With r²SCAN, we obtain for AgSn<sub>2</sub>Sb [No. 166] (-1% biaxial strain in the (0001) plane) a unit-cell parameter a of 4.196 Å, a unit cell dimension c of 20.56 Å, a theoretical density of 7.424 g/cm3, an average nearest-neighbor distance ⟨d<sub>NN</sub>⟩ of 2.932 Å, a d<sub>min</sub>(Ag–first shell) of 2.894 Å and a longest center-to-vertex distance in the Ag coordination polyhedron of 2.894 Å.